DFT results

We ran r2SCAN on wurtzite AlN co-doped with Ga (4.17% of cation sites) and Y (4.17% of cation sites) (zero stress, single Al44Ga2Y2N48 SQS, homogeneous polarization switching via the nonpolar h-BN-like phase) and found that its spontaneous polarisation along c, taken as half the switched charge is 131.2 μC/cm2.